At the PET-MAD-S 1.6 (machine-learned potential) level, Al4BP5 [R3m] shows an energy of formation of -0.5 eV per atom.
At the DFT (r2SCAN) level, cubic NiCa4 [Pm-3m, No. 221] shows an electron-phonon coupling constant λ of 0.122 and an electrons' mean free path at 300 K of 20.49 nm.